Within r²SCAN, PtBi3O7 (C2221) is found to have a density of electronic states at ε_F of 0.30 per eV per atom.
Within r²SCAN, Co2Ta2Ti3 (C2/m) is found to have a density of electronic states at ε_F of 0.59 per eV per atom.
Within r²SCAN, Ni2NbAl (P63/mmc) is found to have a density of electronic states at ε_F of 0.51 per eV per atom.
Within r²SCAN, Cd3Au10Y4 (Cmce) is found to have a density of electronic states at ε_F of 0.43 per eV per atom.
Within r²SCAN, ZnAuZrMg (F-43m) is found to have a density of electronic states at ε_F of 0.39 per eV per atom.
Zn6Mg6Sr (Immm) was studied in r²SCAN, where its density of electronic states at ε_F equals 0.31 per eV per atom.
Within r²SCAN+rVV10, IrLaBa (P-3m1) is found to have a density of electronic states at ε_F of 0.63 per eV per atom.
Within r²SCAN, Al5Ga (Cmmm) is found to have a density of electronic states at ε_F of 0.37 per eV per atom.
Within r²SCAN, Co6ScGe6 (Imm2) is found to have a density of electronic states at ε_F of 0.31 per eV per atom.
Zr4AlN3 (P63/mmc) was studied in r²SCAN, where its density of electronic states at ε_F equals 0.24 per eV per atom.
Within r²SCAN, Mn2NiSe4 (C2/m) is found to have a density of electronic states at ε_F of 0.32 per eV per atom.
GaZnCaSr (Amm2) was studied in r²SCAN, where its density of electronic states at ε_F equals 0.76 per eV per atom.
Mn2CoS4 (C2/m) was studied in r²SCAN, where its density of electronic states at ε_F equals 0.38 per eV per atom.
Within r²SCAN, Ga4Au3IrCa2 (P-4m2) is found to have a density of electronic states at ε_F of 0.32 per eV per atom.
Nb4TiS8 (P63/mmc) was studied in r²SCAN, where its density of electronic states at ε_F equals 0.22 per eV per atom.
Pd6La2Si (Immm) was studied in r²SCAN, where its density of electronic states at ε_F equals 0.24 per eV per atom.